DFT results

- HfGe₅N₈ (No. 82), Hᵢ[0] defect, 28-atom cell: GGA-PBEsol largest shift of a host atom 0.320 Å
- Hf3ZrO8 (I-42m), neutral O vacancy (next to 2 Hf), 24-atom cell: GGA-PBE largest shift of a host atom 0.117 Å
- ordered Ta₀.₅Nb₀.₅N (No. 187), Hᵢ[0] defect, 36-atom cell: GGA-PBEsol largest shift of a host atom 0.060 Å
- rock-salt LaSe, Cᵢ[0] defect, 32-atom cell: GGA-PBE largest shift of a host atom 0.354 Å
- ordered Mg₂Ge₀.₅Si₀.₅O₄ (No. 156), Oᵢ[0] defect, 28-atom cell: GGA-PBE largest shift of a host atom 0.873 Å
- GeSi₅C₆ (No. 156), Cuᵢ[0] defect, 48-atom cell: GGA-PBE largest shift of a host atom 0.117 Å
- GeSi2 (P-3m1), neutral F interstitial, 24-atom cell: GGA-PBEsol largest shift of a host atom 0.273 Å
- TaMoSe₄ (tantalum molybdenum selenide) (No. 187), Hᵢ[0] defect, 24-atom cell: rev-vdW-DF2 largest shift of a host atom 0.048 Å
- AuIn2 (P4/nmm), neutral O interstitial, 24-atom cell: GGA-PBE largest shift of a host atom 0.514 Å
- LaTaO₄ (lanthanum tantalum oxide) (No. 15), Liᵢ[0] defect, 24-atom cell: GGA-PBEsol largest shift of a host atom 0.204 Å
- ordered In₀.₆Al₀.₄P₀.₈As₀.₂ (No. 8), Pᵢ[0] defect, 30-atom cell: r2SCAN meta-GGA largest shift of a host atom 0.779 Å
- ordered Mg₀.₆Zn₀.₄O (No. 166), Liᵢ[0] defect, 40-atom cell: GGA-PBEsol largest shift of a host atom 0.328 Å
- Ag (Fm-3m), neutral C interstitial, 27-atom cell: GGA-PBE largest shift of a host atom 0.096 Å
- ordered Mg₀.₁₂₅Cd₀.₃₇₅Zn₀.₅O (No. 156), Znᵢ[0] defect, 32-atom cell: GGA-PBEsol largest shift of a host atom 1.569 Å
- Na₃AgS₂ (sodium silver sulfide) (No. 72), V(S)[0] defect, 24-atom cell: r2SCAN meta-GGA largest shift of a host atom 0.402 Å
- graphite (C) (P63/mmc), neutral F interstitial, 36-atom cell: rVV10 largest shift of a host atom 0.213 Å
- InN (indium nitride), Nᵢ[0] defect, 36-atom cell: GGA-PBE largest shift of a host atom 0.610 Å
- Y₂O₃ (yttrium oxide) (No. 167), Hᵢ[0] defect, 30-atom cell: r2SCAN meta-GGA largest shift of a host atom 0.104 Å
- ordered Cd₀.₅Zn₀.₅S₀.₂Te₀.₈ (No. 1), Znᵢ[0] defect, 40-atom cell: GGA-PBEsol largest shift of a host atom 1.153 Å
- defect chalcopyrite CdIn₂Te₄, Liᵢ[0] defect, 35-atom cell: GGA-PBEsol largest shift of a host atom 0.267 Å
- YGaAl₂N₄ (yttrium gallium aluminum nitride) (No. 156), V(N)[0] defect (next to 1 Al), 32-atom cell: GGA-PBE largest shift of a host atom 0.095 Å
- K₂Sb₂HfS₆ (No. 147), Sᵢ[0] defect, 33-atom cell: GGA-PBEsol largest shift of a host atom 0.430 Å
- Sb₂SeTe₂ (No. 160), Teᵢ[0] defect, 35-atom cell: PBE+D3(BJ) largest shift of a host atom 1.611 Å
- gamma-MoC, Cᵢ[0] defect, 36-atom cell: GGA-PBE largest shift of a host atom 0.064 Å
- TaSiC₂ (No. 156), Hᵢ[0] defect, 36-atom cell: GGA-PBEsol largest shift of a host atom 0.210 Å
- AlB₅N₃P₃ (No. 8), V(N)[0] defect (site 2 of 3), 36-atom cell: PBE+D3(BJ) largest shift of a host atom 0.670 Å
- Mo₃CrN₄ (molybdenum chromium nitride) (No. 164), Oᵢ[0] defect, 32-atom cell: GGA-PBE (remark: doubtful) largest shift of a host atom 0.464 Å
- NbVO₅ (niobium vanadium oxide) (No. 9), v(O)[0] defect (site 1 of 5), 28-atom cell: GGA-PBE largest shift of a host atom 0.496 Å
- ZnTe (zinc telluride) (No. 186), Teᵢ[0] defect, 36-atom cell: GGA-PBEsol largest shift of a host atom 1.325 Å
- zinc-blende AlP (F-43m), neutral H interstitial, 54-atom cell: GGA-PBEsol largest shift of a host atom 0.667 Å
- LaCuOS (No. 129), Hᵢ[0] defect, under +1% of biaxial strain in the (001) plane, 32-atom cell: GGA-PBEsol largest shift of a host atom 0.352 Å
- Li₂CrO₄ (lithium chromium oxide) (No. 63), Liᵢ[0] defect, 28-atom cell: GGA-PBEsol largest shift of a host atom 1.153 Å